DFT results

Within PBE+D3, CdZn4S5 (I-4m2) is found to have an electron effective mass of 0.16 electron masses.

Within DFT-PBEsol, delafossite PdCoO₂ (biaxially strained by +2% in the (0001) plane) is found to have a mean Fermi velocity of 5.336 10⁵ m/s.